Computed values

formula; space group; system; functional; remark; result
alpha-GaN; -; pair made of a Ga vacancy defect and Be at the Ga position (VGa–BeGa), charge -2, spin 1, about C1 symmetry, nucleus: Be with 4 N at 1.76 to 1.82 Å, part of the defect, 1.76 Å from the atom with the most spin; r2SCAN on HSE06 geometries; -; "isotropic ⁹Be hyperfine coupling a 2.57 MHz; axial ⁹Be hyperfine coupling b (A∥ = a + 2b) -0.56 MHz; quadrupole coupling eQVzz/h of ⁹Be 0.17 MHz; net spin on the atom (in its Voronoi cell) -0.007 electrons"
C; Fd-3m; Be on C's site next to a vacancy of C, charge -2, spin 1, about C3v symmetry, nucleus: Be with 3 C at 1.73 Å, part of the defect, 2.32 Å from the atom with the most spin; r2SCAN on HSE06 geometries; -; "isotropic ⁹Be hyperfine coupling a 8.13 MHz; axial ⁹Be hyperfine coupling b (A∥ = a + 2b) -0.18 MHz; quadrupole coupling eQVzz/h of ⁹Be 1.09 MHz; net spin on the atom (in its Voronoi cell) -0.024 electrons"
zinc-blende GaAs; F-43m; Be on Ga's site next to O on As's site, charge -1, spin 1/2, about Cs symmetry, nucleus: Be with 1 O at 1.62 Å and 3 As at 2.32 to 2.47 Å, part of the defect, 3.75 Å from the atom with the most spin; HSE06; this charge is never the stable one; "isotropic ⁹Be hyperfine coupling a 0.10 MHz; axial ⁹Be hyperfine coupling b (A∥ = a + 2b) -0.24 MHz; quadrupole coupling eQVzz/h of ⁹Be -0.95 MHz; field-gradient asymmetry η 0.48; net spin on the atom (in its Voronoi cell) 0.010 electrons; net p spin on the atom (in its PAW sphere) 0.002 electrons"